First-principles data

Fe12Ga2SiGe (space group I4/mmm) by r²SCAN (remark: doubtful: it includes the strain energy of another functional's geometry) -> energy of mixing ΔE_mix (reference states: Fe6GaSi and Fe6GaGe, both in space group P4/mmm) -0.718 meV per atom